- In4HgSeTeS (Pm), 2 + 2 superlattice: GGA-PBEsol density of states within about 0.4 eV of the Fermi level 0.357 states/eV per atom
- Pd3CuAgSb (Pmma, No. 51), superlattice with a 2 + 2 repeat: HSE density of states within about 0.4 eV of the Fermi level 0.337 states/eV per atom
- Sr2Fe2As2N (C2/m, No. 12): r²SCAN density of states within about 0.4 eV of the Fermi level 0.610 states/eV per atom, shear modulus (Hill average) 47.98 GPa, Young's modulus (Hill average) 119.7 GPa, Poisson's ratio (Hill average) 0.247, longitudinal speed of sound in a polycrystal 4.941 km/s, transverse speed of sound in a polycrystal 2.862 km/s
- ordered TaAs0.5P0.5 (Imm2, No. 44), superlattice with a 1 + 1 repeat: r²SCAN density of states within about 0.4 eV of the Fermi level 0.178 states/eV per atom
- Mo4Co2CuNi (Pmm2, No. 25), superlattice with a 2 + 2 repeat: GGA-PBEsol density of states within about 0.4 eV of the Fermi level 0.833 states/eV per atom
- Hf4CuZnGa2 (R-3m, No. 166): LDA density of states within about 0.4 eV of the Fermi level 0.658 states/eV per atom
- PdCuSe4 (P2/m, No. 10): r²SCAN density of states within about 0.4 eV of the Fermi level 0.421 states/eV per atom
- Mo4Rh2CoNi (P2_1/m, No. 11), superlattice with a 2 + 2 repeat: r²SCAN (remark: doubtful: the average over energy may be far from the value at the Fermi level itself, and can even change the other way) density of states within about 0.4 eV of the Fermi level 0.775 states/eV per atom
- SrPd2Al (Pmmn): BEEF-vdW density of states within about 0.4 eV of the Fermi level 0.376 states/eV per atom
- A15 Mo3Si (Pm-3n): LDA (VWN) density of states within about 0.4 eV of the Fermi level 0.493 states/eV per atom
- Au5Sn (R32, No. 155): GGA-PBEsol density of states within about 0.4 eV of the Fermi level 0.281 states/eV per atom
- NiGe2 (Pnnm, No. 58): r²SCAN density of states within about 0.4 eV of the Fermi level 0.365 states/eV per atom
- Rh6IrPt (P4/nmm), 2 + 2 superlattice: GGA-PBEsol density of states within about 0.4 eV of the Fermi level 1.367 states/eV per atom
- Sc2NiRuGa2 (Pmma, No. 51), superlattice with a 1 + 1 repeat: MS-PBEl density of states within about 0.4 eV of the Fermi level 0.739 states/eV per atom
- WPd2Au (R-3m): GGA-PBEsol density of states within about 0.4 eV of the Fermi level 0.735 states/eV per atom
- ordered Zr0.5Ti0.5Ni2 (Cmmm, No. 65): GGA-PBEsol density of states within about 0.4 eV of the Fermi level 0.905 states/eV per atom
- KGaOTe (Pmm2, No. 25): GGA-PBEsol (remark: doubtful: the k-mesh, or the interpolation on it, may be too coarse) density of states within about 0.4 eV of the Fermi level 0.177 states/eV per atom
- Ti3Sn (Pm-3m, No. 221): r²SCAN density of states within about 0.4 eV of the Fermi level 1.344 states/eV per atom
- Hf3Zr3CN (P312, No. 149), superlattice with a 2 + 2 repeat: MS-B86bl density of states within about 0.4 eV of the Fermi level 0.743 states/eV per atom
- CaLaCu2Si4 (Amm2, No. 38): HISS density of states within about 0.4 eV of the Fermi level 0.221 states/eV per atom
- MoPdNi2Ge2 (P4mm, No. 99): TASK (remark: doubtful: the average over energy may be far from the value at the Fermi level itself, and can even change the other way) density of states within about 0.4 eV of the Fermi level 0.710 states/eV per atom
- TaCoNiAl (F-43m, No. 216), superlattice with a 1 + 1 repeat: WC density of states within about 0.4 eV of the Fermi level 0.883 states/eV per atom
- Pt4CuAl3 (Pmmm, No. 47): r²SCAN density of states within about 0.4 eV of the Fermi level 0.264 states/eV per atom
- Ru2CoNi2Al3 (R3m, No. 160): MS0 density of states within about 0.4 eV of the Fermi level 0.648 states/eV per atom, spin polarisation near the Fermi level -49.19 %, largest spin moment on one atom 2.009 μB